Calculated properties

Task: estimate the harmonic transition-state theory on RPBE//rev-vdW-DF2 result for the reaction Ni(CH2CHCH2)2* → Ni(CH2CHCH2)(CH2CCH2)* + H* on Ni-terminated δ-Ni2Si(100) (axes b < a < c) precovered with 6.7 CH3 per nm² (surface cell area 1.05 nm²) (remark: the layer rearranges into a higher form than its reference, and a lower one may exist; may be too fast, as any rise to the separated fragments isn't counted; the reactant is unbound in this method, so this means little).
Answer: log10 of the forward rate constant in s⁻¹ (200 °C) -6.6, log10 of the forward rate constant in s⁻¹ (300 °C) -3.3 and log10 of the forward rate constant in s⁻¹ (400 °C) -1.0